Simulation summary

Si (Fd-3m) with Se on 0.781% of the Si sites (3.9×10²⁰ cm⁻³), periodic array of neutral dopants, at the undoped r2SCAN lattice by r2SCAN -> mean lattice strain Δa/a on cell relaxation 0.048 %, linear lattice strain per unit dopant concentration 1.25 Å3
rhombohedral InGaZnO4 (R3m) with Pb substituting for 11.1% of the Ga (1.4×10²¹ dopants per cm³), crystal with separate Ga and Zn layers, periodically repeated neutral dopants, lattice parameters fixed at the undoped r2SCAN values by r2SCAN (remark: not checked against measurements) -> mean lattice strain Δa/a on cell relaxation 0.719 %, strain along the c axis if the cell were allowed to relax 0.513 %, lattice strain ε⊥c for an unconstrained cell 0.822 %, linear lattice strain per unit dopant concentration 5.27 Å3, calculated change in Eg due only to the lattice strain from the dopants -0.078 eV
HfS2 (P-3m1) with P on 5.56% of the S sites (1.7×10²¹ cm⁻³), layered crystal in bulk form, ordered neutral dopants, lattice vectors from the r2SCAN+rVV10-relaxed undoped crystal by r²SCAN+rVV10 (remark: not checked against measurements) -> mean lattice strain Δa/a on cell relaxation -0.511 %, strain along the c axis if the cell were allowed to relax -1.895 %, lattice strain ε⊥c for an unconstrained cell 0.181 %, linear lattice strain per unit dopant concentration -3.09 Å3, calculated change in Eg due only to the lattice strain from the dopants -0.074 eV
AlN (P63mc) with Sc on 2.78% of the Al sites (1.3×10²¹ cm⁻³), periodic array of neutral dopants, at the undoped r2SCAN lattice by r2SCAN (remark: not checked against measurements) -> mean lattice strain Δa/a on cell relaxation 0.330 %, strain along the c axis if the cell were allowed to relax 0.185 %, lattice strain ε⊥c for an unconstrained cell 0.403 %, linear lattice strain per unit dopant concentration 2.47 Å3, calculated change in Eg due only to the lattice strain from the dopants -0.102 eV
MgZnO2 (Pmc21) with Si on 6.25% of the Zn sites (1.3×10²¹ cm⁻³), ordered alloy, periodic array of neutral dopants, at the undoped r2SCAN lattice by r2SCAN (remark: not checked against measurements) -> mean lattice strain Δa/a on cell relaxation 0.243 %, εa, dopant-induced strain along a with the cell relaxed 0.331 %, b-axis strain for a fully relaxed cell 0.008 %, strain along the c axis if the cell were allowed to relax 0.389 %, linear lattice strain per unit dopant concentration 1.83 Å3, calculated change in Eg due only to the lattice strain from the dopants -0.022 eV
F-43m phase of SiGe with Mn-for-Si substitution at 6.25% of the Si positions (doping level 1.5×10²¹ cm⁻³), ordered alloy, periodically repeated neutral dopants, lattice constants fixed at the undoped r2SCAN values by r2SCAN (remark: not checked against measurements) -> mean lattice strain Δa/a on cell relaxation 0.199 %, linear lattice strain per unit dopant concentration 1.36 Å3, calculated change in Eg due only to the lattice strain from the dopants 0.009 eV
InAs (F-43m) at a substitutional Sc doping level of 5.6×10²⁰ cm⁻³ (In-site dopant fraction x = 3.12%), ordered neutral dopants, lattice constants fixed at pristine r2SCAN+rVV10 values by r2SCAN (remark: not checked against measurements) -> mean lattice strain Δa/a on cell relaxation 0.002 %, linear lattice strain per unit dopant concentration 0.03 Å3, calculated change in Eg due only to the lattice strain from the dopants 0.000 eV
2H-MoSe2 (P63/mmc) doped on the Se site to S/(S + Se) = 6.25% (2.0×10²¹ cm⁻³), layered crystal in bulk form, ordered neutral dopants, lattice vectors from the r2SCAN+rVV10-relaxed undoped crystal by r²SCAN+rVV10 (remark: not checked against measurements) -> mean lattice strain Δa/a on cell relaxation -0.244 %, strain along the c axis if the cell were allowed to relax -0.191 %, lattice strain ε⊥c for an unconstrained cell -0.270 %, linear lattice strain per unit dopant concentration -1.21 Å3, calculated change in Eg due only to the lattice strain from the dopants -0.005 eV
GaP (F-43m) at a substitutional Tl doping level of 7.7×10²⁰ cm⁻³ (Ga-site dopant fraction x = 3.12%), periodic dopants in the neutral charge state, lattice vectors of the r2SCAN-relaxed undoped host by r2SCAN (remark: not checked against measurements) -> mean lattice strain Δa/a on cell relaxation 0.319 %, linear lattice strain per unit dopant concentration 4.14 Å3, calculated change in Eg due only to the lattice strain from the dopants 0.016 eV
Ge (Fd-3m) with Se on 1.56% of the Ge sites (6.8×10²⁰ cm⁻³), periodic array of neutral dopants, at the undoped r2SCAN lattice by r2SCAN -> mean lattice strain Δa/a on cell relaxation 0.288 %, linear lattice strain per unit dopant concentration 4.22 Å3
substitutionally Ga-doped MgZnO2 (Pmc21), Ga_Mg on 3.12% of the Mg sites, 6.6×10²⁰ cm⁻³, ordered alloy, periodically repeated neutral dopants, lattice constants fixed at the undoped r2SCAN values by r2SCAN (remark: not checked against measurements) -> mean lattice strain Δa/a on cell relaxation 0.086 %, εa, dopant-induced strain along a with the cell relaxed 0.038 %, b-axis strain for a fully relaxed cell 0.046 %, strain along the c axis if the cell were allowed to relax 0.176 %, linear lattice strain per unit dopant concentration 1.30 Å3, calculated change in Eg due only to the lattice strain from the dopants -0.010 eV
BP (F-43m) at a substitutional Ge doping level of 6.7×10²⁰ cm⁻³ (P-site dopant fraction x = 1.56%), periodic dopants in the neutral charge state, lattice vectors of the r2SCAN-relaxed undoped host by r2SCAN (remark: not checked against measurements) -> mean lattice strain Δa/a on cell relaxation 0.078 %, linear lattice strain per unit dopant concentration 1.17 Å3, calculated change in Eg due only to the lattice strain from the dopants 0.003 eV
GaN (P63mc) with Ca on 6.25% of the Ga sites (2.7×10²¹ cm⁻³), periodic array of neutral dopants, at the undoped r2SCAN lattice by r2SCAN (remark: not checked against measurements) -> mean lattice strain Δa/a on cell relaxation 1.006 %, strain along the c axis if the cell were allowed to relax 1.008 %, lattice strain ε⊥c for an unconstrained cell 1.005 %, linear lattice strain per unit dopant concentration 3.66 Å3, calculated change in Eg due only to the lattice strain from the dopants -0.203 eV
AlP (F-43m) at a substitutional O doping level of 3.8×10²⁰ cm⁻³ (P-site dopant fraction x = 1.56%), periodic impurity array (q = 0), undoped r2SCAN latt. params., site sym. 3m by r2SCAN (remark: not checked against measurements) -> mean lattice strain Δa/a on cell relaxation -0.205 %, linear lattice strain per unit dopant concentration -5.40 Å3, calculated change in Eg due only to the lattice strain from the dopants -0.011 eV
V-doped 2H-MoTe2 (P63/mmc) with 3.12% of Mo sites substituted (4.1×10²⁰ cm⁻³), layered crystal in bulk form, ordered neutral dopants, lattice vectors from the r2SCAN+rVV10-relaxed undoped crystal by r²SCAN+rVV10 (remark: not checked against measurements; rough, as the carriers share unlike valleys) -> mean lattice strain Δa/a on cell relaxation -0.081 %, strain along the c axis if the cell were allowed to relax -0.490 %, lattice strain ε⊥c for an unconstrained cell 0.123 %, linear lattice strain per unit dopant concentration -2.01 Å3, calculated change in Eg due only to the lattice strain from the dopants -0.029 eV
AlP (F-43m) with S on 1.56% of the P sites (3.8×10²⁰ cm⁻³), periodic array of neutral dopants, at the undoped r2SCAN lattice by r2SCAN (remark: not checked against measurements) -> mean lattice strain Δa/a on cell relaxation -0.053 %, linear lattice strain per unit dopant concentration -1.38 Å3, calculated change in Eg due only to the lattice strain from the dopants -0.003 eV
hexagonal ZnO (P63mc) in which Ce substitutes for 2.08% of the Zn (dopant concentration 8.8×10²⁰ cm⁻³), periodic array of neutral dopants, at the undoped r2SCAN lattice, site symmetry m by r2SCAN (remark: not checked against measurements; another form is close in energy, and other methods may prefer it; the relaxation didn't fully converge) -> mean lattice strain Δa/a on cell relaxation 0.478 %, strain along the c axis if the cell were allowed to relax 0.395 %, lattice strain ε⊥c for an unconstrained cell 0.519 %, linear lattice strain per unit dopant concentration 5.42 Å3, calculated change in Eg due only to the lattice strain from the dopants -0.020 eV
F-43m phase of GaSb with Cd-for-Ga substitution at 6.25% of the Ga positions (doping level 1.1×10²¹ cm⁻³), ordered neutral dopants, lattice constants fixed at pristine r2SCAN+rVV10 values by r2SCAN -> mean lattice strain Δa/a on cell relaxation 0.303 %, linear lattice strain per unit dopant concentration 2.75 Å3
GaAs (F-43m) with Al on 1.56% of the Ga sites (3.4×10²⁰ cm⁻³), periodic array of neutral dopants, at the undoped r2SCAN lattice by r2SCAN -> mean lattice strain Δa/a on cell relaxation 0.002 %, linear lattice strain per unit dopant concentration 0.06 Å3